First-principles data

Calculations on the reaction Cu(CH3COO)2* → Cu vacancy + Cu(CH3COO)2(g) at a top Cu atom (originally bonded to 4 Cl) on CuCl2(001) surface (simulation cell with a 1.67 nm² cross-section parallel to the surface) with HSE06-D3(BJ)//r2SCAN+rVV10 (remark: not checked against measurements; a lower magnetic state may exist; its electronic state is in doubt) yield a desorption energy (E_des) of the etch product of 2.60 eV. Calculations on Hf on Al's site next to a vacancy of Al in wurtzite AlN (space group P63mc) (charge +1, spin 3/2, about Cs symmetry, nucleus: Al with 4 N at 1.87 to 1.89 Å, 1.89 Å from the atom with the most spin, mean of 2 alike) with r2SCAN on HSE06 geometries (remark: the ground state is unsure; the isotropic part lacks core polarization) yield a ²⁷Al Fermi contact coupling A_iso of -8.80 MHz and a ²⁷Al anisotropic hyperfine constant b (A∥ = a + 2b) of 0.40 MHz. Calculations on one impact of a neutral 50 eV Ar atom on free sheet of graphene (incident along the normal, on a line that passes 0.76 Å from C at the top and 0.86 Å from C at the top, slab at 0 K, at the moment of the greatest force on the projectile) with PBEsol on r2SCAN geometries (remark: not checked against measurements; one trajectory, not a mean) yield a P.E. w.r.t. the resting slab and a non-interacting projectile of 21.04 eV. Calculations on the reaction O2* → 2 O* on Si-terminated Mo3Si(110) precovered with 17.0 O per nm² (1.35 nm² cell) with RPBE//rev-vdW-DF2 (remark: the surface itself rearranges; the layer rearranges into a lower form than its reference; an adsorbed state may be short-lived; it may split as it lands; the layer has a lower arrangement that the search missed; counts from the reactant's rearranged layer; the search may have missed a lower arrangement of the layer; may include a further rebuilding of the surface) yield a forward activation barrier from the adsorbed reactant of 0.62 eV. Calculations on vacancy-mediated Cu diffusion in rhodium silicide (RhSi) (space group Pnma) (Si-site species + V_Si pair, cell setting with b < a < c) with r²SCAN (remark: not checked against measurements) yield a solute–vacancy binding energy (positive = attractive) of 0.20 eV. With HSE06 on r2SCAN geometries, we obtain for an O atom (bonded to 1 In and 2 Ga at 1.83 to 2.34 Å) in amorphous oxide of In and Ga in the atomic ratio 1:5 (defect-free, melt-quenched sample 3) (remark: such values missed their lab check; a learned potential made the glass) a nuclear quadrupole coupling constant C_Q of ¹⁷O of 5.85 MHz. Calculations on the ligand transfer O* + CF4 → O-CF3* + F*, which hands F to a top Al atom (originally bonded to 3 O) on bare a-Al2O3 slab (simulation cell with a 1.11 nm² cross-section parallel to the surface) with RPBE//r2SCAN+rVV10 (remark: not checked against measurements; one patch of a glass that a learned potential made) yield a reaction barrier with respect to the adsorbed reactant of 1.48 eV, an energy of the TS referenced to the separated reactants of 1.58 eV, an activation energy of the reverse reaction of 3.27 eV and a highest overall barrier between any state and a later state on the energy profile of 1.58 eV. With HSE06, we obtain for complex of Mn_Mo and a nearby H adatom in unsupported monolayer 2H-MoTe2 (remark: the same atoms are lower as another defect; a hybrid suits the metal reservoir poorly; a lower bound, as the guest's own compounds aren't counted; not checked against measurements) a Mo-rich neutral formation energy with α-Mn and H2 gas as the Mn and H sources of 1.72 eV and a Te-rich neutral formation energy with α-Mn and H2 gas as the Mn and H sources of 0.72 eV. Calculations on interstitial H paired with As substituting for Si in nickel monosilicide (NiSi) (space group Pnma) (structure type: MnP, supercell size: 96 sites) with r²SCAN (remark: not checked against measurements) yield a binding energy E_b in the most energetically favorable arrangement identified (positive values indicate attraction) of -0.003 eV. With HSE06, we obtain for Ga on Si's site in 3C-SiC (space group F-43m) (3C polytype, charge 0, spin 1/2, about C3v symmetry, nucleus: Ga with 4 C at 1.98 to 2.11 Å, part of the defect, 2.11 Å from the atom with the most spin) (remark: the isotropic part lacks core polarization) a smallest-magnitude principal value of the ⁶⁹Ga hyperfine tensor of -93.2 MHz, an intermediate-magnitude principal value of the ⁶⁹Ga hyperfine tensor of -183 MHz and a largest-magnitude principal value of the ⁶⁹Ga hyperfine tensor of -183 MHz. Calculations on Pt at the Ga position in ordered Ga0.875Al0.125As (space group F-43m) (ordered alloy, Wyckoff position 4a, coordinated by 4 As at an average distance of 2.46 Å) with DD-RSH-CAM yield a no-phonon line energy for electron trapping by the defect in charge state 0 of 0.90 eV, a relaxation energy E_rel (electron capture, initial charge 0) of 0.10 eV, an average phonon energy for electron capture in charge state 0 of 25 meV, a lower bound on the HR factor for electron capture at charge 0 of 4.0, a classical ΔE_b for nonradiative electron capture at charge 0 of 1.56 eV and a luminescence band maximum for radiative capture of an electron by the defect with charge 0 of 0.79 eV. With GGA-PBEsol, we obtain for a Br interstitial in boron nitride (BN) (space group F-43m) (in the lowest-lying minimum on its diffusion path) (remark: not checked against measurements) a relaxation volume at charge +1, Fermi level at the top of the valence band of 23.1 Å^3 and a relaxation volume (charge state +1, electron reservoir at the CBM) of 23.5 Å^3. With r2SCAN molecular dynamics, we obtain for the recoil ejection of N from the surface of bare cubic TaN(100) (50° off-normal (outward) kick at a random open azimuth to the topmost N with 5 N-Ta bonds to the surface, 11.22 eV, one trajectory, 0.77 nm² cell, 0 K) a kinetic energy of the nitrogen atom's motion normal to the surface at 74.46 fs into the trajectory of 0.42 eV. Calculations on V_O defect in amorphous In-Zn oxide, In/Zn = 1/2 (number of atoms: 156, sample index: 6) with HSE06 (relaxed in HSE06) + transition-state theory with r2SCAN prefactors (remark: a learned potential made the glass; not checked against measurements) yield a log10 of the diffusion prefactor in cm²/s (charge +2, 100 to 400 °C) of -0.8. With r²SCAN, we obtain for one additional He atom incorporated in an amorphous Ru50Ta50 matrix (in one cell, at the most stable site, with nearby atoms Ta 1.96, Ru 2.42, Ru 2.56 Å away) (remark: a learned potential made the glass) a He vib. freq. (lowest of 3, fixed host) of 371 cm⁻¹, an intermediate of the three vibrational eigenfrequencies of the He atom in a static host of 461 cm⁻¹ and a highest of the three He vibrational frequencies with host atoms fixed of 556 cm⁻¹. Calculations on C diffusion along the coincidence interface of Cu(111) with two sheets of 2H-MoS2 (19:12 coincidence cell, rotation angle 6.6°, MoS2 strained by -0.2% and -0.2%) with r2SCAN+rVV10 (remark: the same calculation in r2SCAN missed its lab check; an idealized interface) yield a C interstitial migration barrier along [-101] of 0.97 eV and a C interstitial migration barrier along [1-21] of 0.97 eV. With ωB97M-V/SMD//B3LYP-D4 with no outer waters, we obtain for the reaction [MoO2(C2O4)(OH)(H2O)]⁻ + C2H2O4 ⇌ [MoO2(C2H2O4)(C2O4)(OH)]⁻ + H2O in aqueous solution (ligand, in any protonation state: oxalate) (remark: not checked against measurements, and ωB97M-V/SMD's mean absolute error on binding constants is 9.3 log units) a log10 equilibrium constant (25 °C) of -2.0 and a standard reaction Gibbs energy at 25 °C of 11.7 kJ/mol. Calculations on an isolated 0.69 nm thick (100) slab of niobium arsenide (NbAs) (space group I4_1md) (4 atomic layers thick, top surface covered by an ordered chlorine overlayer at 2.4 atoms nm⁻²) with PBEsol + non-self-consistent spin-orbit coupling on rescaled r2SCAN geometries (remark: a slightly lower magnetic state may exist) yield a N(E_F) per atom of the conductor of 0.717 states/(eV atom). Calculations on the product complex of the gas-phase ligand exchange Ti(CH3CH(CH3)O)4 + Si2H6 → TiH(CH3CH(CH3)O)3 + CH3CH(CH3)OSiH2SiH3 (singlet spin state) with PBE0-D3(BJ)//ωB97X-D3(BJ) (remark: not checked against measurements) yield a H − H(separated reactants) at 298 K of 23.5 kJ/mol. With LDA, we obtain for a (001) superlattice of perovskite BaTiO3 and BaZrO3 (1 and 1 cation planes in turn, stress-free) (remark: not checked against measurements) a formation energy relative to 0.5 perovskite BaTiO3 + 0.5 perovskite BaZrO3 of 48.1 meV per formula unit. With r2SCAN+rVV10, we obtain for the band of the in-plane vibration of H bonded to three Ru (mixed with the up-and-down vibration of H bonded to three Ru; the higher in wavenumber of 2 such; 3 modes per cell) at the reacting site before the step SiH2* → SiH* + H* (earlier: SiH4 dissociates at its bond to H, then the fragment gives H to the face) on bare ruthenium (0001) substrate (cell covering 1.0 square nanometres) (remark: such values missed their lab check in r2SCAN+rVV10; one H had left the Si atom beforehand, which the equation doesn't show) an intensity-weighted centroid of the harmonic frequencies of 759 cm⁻¹ and a harmonic frequency ω of the deuterated analog (D for H) of 537 cm⁻¹. With HSE06//r2SCAN+rVV10, we obtain for the rearranged, fluorinated (-111) surface of monoclinic ZrO2 with fluorine on it, after exchange of 3.0 oxygen atoms per square nanometer for 2 F each (simulation cell with a 1.33 nm² cross-section parallel to the surface) (remark: a rebuilt layer, which a real surface needn't reach) an E_vac(modified) − E_vac(unmodified), each relative to the potential deep in the slab of -0.17 eV. Calculations on the aqueous oxidation of the Si-Si bond of SiH(OSiH3)2-SiH3 (a cluster model of silicon's native oxide) by H2O2 with F⁻ (3 more explicit waters, c(etchant) = 1 mol/L, etchant preassembled, oxidation in multiple steps) with ωB97M-V/SMD//B3LYP-D4 (remark: this method missed its lab check; the change with temperature is unreliable) yield a ΔG‡ at 80 °C (maximum rise in G from the reactants or any prior minimum) of 84.0 kJ/mol and a log₁₀(k_TST/s⁻¹) per bond (80 °C, [preassociated etchant] = 1 M) of 0.4. With r²SCAN, we obtain for MgZnO2 (Pmc2₁) with 1.56% H on the O site, 6.6×10²⁰ H atoms/cm³ (ordered alloy, periodic array of neutral dopants, site beside 2 Mg and 2 Zn, at the undoped r2SCAN lattice, site symmetry m, no spin-orbit coupling) (remark: not checked against measurements; another form is close in energy, and other methods may prefer it) a doping-induced valence band edge shift (aligned at the host cores) of -0.015 eV, a VBM spectral weight of 92 %, a H-projected weight of the valence-band edge of 0.0 %, a ΔE_CBM (doped minus undoped, host cores aligned) of 0.083 eV, a retained spectral weight at the conduction band minimum (CBM) of 97 % and a H character of the CBM of 1.4 %.